Computed values

Crystal; Space group; System; Method; Result; expt.
SnSi7; Pm; +1.5% biaxial strain in the (100) plane, other dimensions held; PBE; "energy relative to the unstrained cell 6.048 meV/atom; mean in-plane stress, positive in tension 2.830 GPa"; -
zinc-blende AlN; -; -; SevenNet-l3i5 (machine-learned potential); formation energy -1.4 eV per atom; AlN (P63mc): formation enthalpy -80 kcal/mol, or -1.73 eV/atom (291 K)
CaGa2Si2; P4mm; -; LDA; calculated band gap 0.0 eV; -
Sc2AlN3; P-3m1, #164; -; PET-OMat-S (machine-learned potential); formation energy -1.7 eV per atom; -